With transition-state theory on rev-vdW-DF2//r²SCAN+rVV10, we obtain for the reaction O-H* + MoCl5 → O-MoCl4* + HCl at a full inhibitor layer of butanoic acid (bound by nPrCOOH + OH* → C4H7O2* + H2O; 3.4 per nm²), less one molecule per cell, on a-SiO2 (4.1 OH/nm²) (at a gas pressure of 10 Pa, in a 1.45 nm² simulation cell) (remark: not checked against measurements; an unconfirmed saddle; one patch of a glass that a learned potential made; the slab has a lower form; with estimated vibrations) an Arrhenius activation energy at 400 °C, relative to the adsorbed state of 0.95 eV, a common logarithm of the forward reaction rate coefficient (per second, from the adsorbed state) at 400 °C of 6.1 and a log10 of the reactive sticking probability at 400 °C of -4.4.
With transition-state theory on optB88-vdW//r²SCAN+rVV10, we obtain for the reaction N-H* + Hf(NO3)4 → N-Hf(NO3)3* + HNO3 on NH2/NH-terminated amorphous Si3N4 (4.3 NH2/nm², 4.3 NH/nm²) (at a gas pressure of 10 Pa, in a 1.16 nm² simulation cell) (remark: r2SCAN+rVV10 missed its lab check on sticking probabilities; crowded by its periodic images; its edge-sharing tetrahedra may be unusually reactive; one patch of a glass that a learned potential made; the slab has a lower form) an Arrhenius activation energy at 250 °C, relative to the adsorbed state of 1.03 eV, a common logarithm of the forward reaction rate coefficient (per second, from the adsorbed state) at 250 °C of 2.3, a base-10 logarithm of the reverse rate coefficient in s⁻¹ at 250 °C of 11.4 and a log10 of the reactive sticking probability at 250 °C of -0.5.